DFT results

Task: estimate the r²SCAN result for Ti8ON4 (P-4m2).
Answer: ε_1 at 633 nm -4.8 and imaginary part of the dielectric constant at a wavelength of 633 nm 18

Q: What does r²SCAN give for TaB3 (C2/m)?
A: The ε_1 at 633 nm is -3.6 and the imaginary part of the dielectric constant at a wavelength of 633 nm is 19.

Q: What does r²SCAN give for CaNiSn3 (Cmmm)?
A: The ε_1 at 633 nm is 4.4 and the imaginary part of the dielectric constant at a wavelength of 633 nm is 21.

Q: What does r²SCAN give for YbMgTl2 (Fm-3m)?
A: The ε_1 at 633 nm is -20 and the imaginary part of the dielectric constant at a wavelength of 633 nm is 11.

Task: estimate the r²SCAN result for V2Rh5Pt (Amm2).
Answer: ε_1 at 633 nm 0.53 and imaginary part of the dielectric constant at a wavelength of 633 nm 73

Q: What does r²SCAN give for Er2Mo2C3 (C2/m)?
A: The ε_1 at 633 nm is 4.3 and the imaginary part of the dielectric constant at a wavelength of 633 nm is 14.

Q: What does r²SCAN give for CaZn2In2 (I4/mmm)?
A: The ε_1 at 633 nm is -4.3 and the imaginary part of the dielectric constant at a wavelength of 633 nm is 28.

Q: What does r2SCAN+U give for 2H-silver nickelate (P63/mmc)?
A: The ε_1 at 633 nm is 2.4 and the imaginary part of the dielectric constant at a wavelength of 633 nm is 5.5.

Task: estimate the r2SCAN+rVV10 result for Ag4Sn2Se5 (R-3m).
Answer: ε_1 at 633 nm 11 and imaginary part of the dielectric constant at a wavelength of 633 nm 8.7

Task: estimate the r²SCAN result for LaMgGa (Pnma).
Answer: ε_1 at 633 nm 1.1 and imaginary part of the dielectric constant at a wavelength of 633 nm 30

Task: estimate the r²SCAN result for Sr2Ir4SnAs3 (P-4m2).
Answer: ε_1 at 633 nm -3.0 and imaginary part of the dielectric constant at a wavelength of 633 nm 13

Task: estimate the r²SCAN result for Li2La2Si3 (Cmcm).
Answer: ε_1 at 633 nm 9.2 and imaginary part of the dielectric constant at a wavelength of 633 nm 18